Simulation summary

We ran PBEsol on WInN₃ in P2₁/m and found that its average distance from In to its 6 nearest neighbors is 2.413 Å. We ran HSE06 on In₂Ag₂GeO₆ in C2/m and found that its average distance from In to its 6 nearest neighbors is 2.176 Å. When W₄InAlCu₂O₁₆ in C2 is calculated with HSE06, the average distance from In to its 6 nearest neighbors is 2.137 Å and the average distance from Al to its 6 nearest neighbors is 1.941 Å. When GaInSb₂O₈ in P1̄ is calculated with r2SCAN, the average distance from In to its 6 nearest neighbors is 2.140 Å. When Ga₂InAlO₆ in Cm is calculated with r2SCAN+D3(BJ), the average distance from In to its 6 nearest neighbors is 2.157 Å and the average distance from Al to its 6 nearest neighbors is 1.963 Å. When InYBr₆ in C2 is calculated with HSE06+D3, the average distance from In to its 6 nearest neighbors is 2.694 Å and the average distance from Y to its 6 nearest neighbors is 2.797 Å. We ran HSE06+D3 on InBr₃ in C2/m and found that its average distance from In to its 6 nearest neighbors is 2.688 Å. We ran r2SCAN on Sn₂InCu₄Au in Pmm2 and found that its average distance from In to its 6 nearest neighbors is 2.693 Å. When FrTlInCl3 in Cmmm is calculated with r2SCAN, the average distance from In to its 6 nearest neighbors is 3.308 Å. We ran r2SCAN on In₂Al₂PAs₃ in C2/m and found that its average distance from In to its 6 nearest neighbors is 2.789 Å and its average distance from Al to its 6 nearest neighbors is 2.655 Å. We ran r2SCAN on ZnAlInO4 in Imma and found that its average distance from In to its 6 nearest neighbors is 2.137 Å. We ran r2SCAN on InTl₂Sc₃Te₆ in C2/m and found that its average distance from In to its 6 nearest neighbors is 3.409 Å and its average distance from Tl to its 6 nearest neighbors is 3.426 Å. We ran r2SCAN on Ti₂In₂O₇ in C2/m and found that its average distance from In to its 6 nearest neighbors is 2.181 Å.